Task: estimate the PBEsol result for trigonal sodium thorium phosphide (Na2ThP2) in P-3m1, No. 164 (+1.5% uniaxial strain along [0001]).
Answer: static dielectric constant ε_0 21.8

Q: What does LDA give for tetragonal calcium magnesium hydride (CaMg2H6) in P4/mmm, No. 123 (+2.4% biaxial strain in the (110) plane, other dimensions held)?
A: The static dielectric constant ε_0 is 14.5.